Computed values

| compound | space group | system | measured | theory | remark | result |
|---|---|---|---|---|---|---|
| Ta2ZrC3 | #10 | - | - | GGA-PBEsol | - | electronic density of states near the Fermi level (within about 0.4 eV) 0.299 states/eV per atom |
| Ge2N2O | #36 | (010) face, 5.8 Å thick | - | GGA-PBE | - | surface energy σ 1.44 J m⁻² |
| cubic perovskite ZrBaO3 | - | zirconium-site vanadium, substituted fraction x = 1/8 | - | GGA-PBEsol | doubtful | maximum local spin moment 0.906 μ_B |
| TiAg2BaSe4 | #23 | (001) face, 8.4 Å thick | - | LDA | doubtful: it includes the strain energy of another functional's geometry | surface energy σ 0.40 J m⁻² |
| In2PAs | R-3m | (11-20) surface, 5.9 Å film | - | GGA-PBE | doubtful: it includes the strain energy of another functional's geometry | surface energy σ 0.62 J m⁻² |
| Pt3PdBi8 | R-3 | - | - | PET-OMat-S (machine-learned potential) | - | elastic modulus C44 19.36 GPa; Voigt-Reuss-Hill Poisson ratio ν_VRH 0.386; longitudinal wave speed cL in a polycrystal 2.708 km s⁻¹; polycrystalline transverse sound velocity 1.168 km s⁻¹; Debye temperature derived from elastic moduli 131.6 K |
| MnLiS2 | #166 | - | - | MACE-MPA-0 (machine-learned potential) | not the ground state | Hill-averaged shear modulus GH 28.16 GPa; VRH-averaged elastic modulus E 68.34 GPa; elastic modulus C11 85.90 GPa; elastic modulus C12 25.26 GPa; elastic modulus C13 18.32 GPa; elastic modulus C33 66.16 GPa |
| Ga2AlIn3P3As3 | #8 | (010) face, 12.2 Å thick | - | r²SCAN+D3(BJ) | - | CBM depth below vacuum 3.97 eV |
| TaK2SbO6 | #123 | - | - | GGA-PBE | - | unit-cell edge length a 4.028 Å; cell length c 8.022 Å; mass per unit volume 6.083 g/cc; mean distance to the closest neighbouring atom 2.175 Å; average distance between Ta and its 6 nearest neighbours 2.010 Å |
| BiKS2 | - | (11-20)-oriented film, ca. 10 Å thick, outermost potassium exchanged for silver | - | HSE06@PBE | - | calculated lowest direct band-gap energy E_dir 1.464 eV |
| half-Heusler FeNbSb | - | (110) face, 16.8 Å thick | - | r²SCAN+rVV10 | doubtful | surface energy σ 2.39 J m⁻² |
| brizziite (NaSbO3) | - | (10-11) face, 13.5 Å thick | bulk NaSbO3 (ilmenite, R-3): band gap 3.6 eV | PBE0@PBE | - | calculated lowest direct band-gap energy E_dir 4.239 eV |
| In3PSb2 | #25 | - | - | r²SCAN | - | E_form -0.25 eV/atom |
| W2Mo2Se7Te | P3m1 | neutral W vacancy (site 2 of 2), 36-atom cell, from the pure elements | - | PBE+D3(BJ) | - | defect formation energy 4.82 eV |
| Ru2YSi2 | #139 | (100) face, 6.2 Å thick | - | GGA-PBEsol | - | E_vac − EF 4.43 eV |
| TiN | #187 | (11-20) face, 8.6 Å thick | - | PET-OMat-S (machine-learned potential) | - | surface energy σ 2.14 J m⁻² |